| Crystal | System | Method | Remark | Result |
|---|---|---|---|---|
| a free-standing (010) film of 6 cation layers cut from polar orthorhombic (Pca21) HfO2 | polar axis c, with 1 H2O taken up on each face per 26 Å² cell | r2SCAN on r2SCAN+rVV10 geometries | not checked against measurements; sensitive to the arrangement of H | absolute vacuum-level difference between the two surfaces 0.01 eV |
| freestanding (-111)-oriented monoclinic Hf0.5Zr0.5O2 (P21/c) thin film with a thickness of 2 cation layers | alternating Hf/Zr layers, coverage of 4 H2O per 44 Å² surface cell on each side | HSE06 on r2SCAN+rVV10 geometries | not checked against measurements; some molecules are loosely bound and turn easily; sensitive to the arrangement of H | absolute vacuum-level difference between the two surfaces 0.02 eV; change in ionization potential relative to the bare film (from the bulk VBM, averaged over both surfaces) -1.57 eV |
| vacuum-separated ZrO2 (110) slab containing 6 cation planes and constructed from the tetragonal structure (space group P42/nmc) | indexed in a 3.6 × 3.6 × 5.2 Å basis, double-sided HCl adsorption, 2 per side per 26 Å² cell | r2SCAN+rVV10 | not checked against measurements; it may have no barrier to the lower form; sensitive to the arrangement of H; only metastable | absolute vacuum-level difference between the two surfaces 0.01 eV; change in ionization potential relative to the bare film (from the bulk VBM, averaged over both surfaces) 0.88 eV |